hydroxylated (101) face of α-cristobalite SiO$_2$ with 4.9 OH nm⁻² present as single silanols, band of the bend of OH bonded to Si (the lower in wavenumber of 2 such; one mode per cell) at the reacting site after the step O-SiMe3* + SiH(NMe2)3 → O-SiH(NMe2)2* + SiMe3(NMe2) (earlier: SiMe3(NMe2) binds at O-H and loses NMe2 as HNMe2), cell area 1.6 nm² by r2SCAN+rVV10 (remark: the product may have lower forms) -> participation of the named motion in the band 60 %
t-HfO$_2$ (112) slab in vacuum (P42/nmc, 8 cation layers), top and bottom surfaces each with 1 O swapped for as many NH per 36 Å², Miller indices of the 3.6 × 3.6 × 5.2 Å cell by LDA on r2SCAN+rVV10 geometries (remark: not checked against measurements; the bare film is only metastable; it may have no barrier to the lower form; only metastable) -> energy of reaction of the bare film with NH$_3$ to release H$_2$O, per O replaced by NH (exothermic if negative) 0.704 eV
fluorinated α-Al$_2$O$_3$ (0001) surface bearing 15.3 bridging F atoms/nm², recoil ejection of Al from the surface, PKA: Al with 6 Al–O bonds to the surface, depth from topmost atom: 2.89 Å, direction: outward normal, cell: 1.37 nm², temperature: 0 K by HSE06 on r2SCAN geometries (remark: not checked against measurements) -> energy cost of removing a neutral aluminum atom with all atomic positions fixed 18.43 eV